Simulation summary

Crystal & System & Functional & Minimum Cl-Cu distance between adsorbate Cl and surface Cu [Å] & Largest Δd(Cl-H) on adsorption [Å] \\
\hline
HCl adsorbed on bare Cu(111) & coverage 1.14 per nm², intact & r2SCAN+rVV10 & 2.87 & 0.015 \\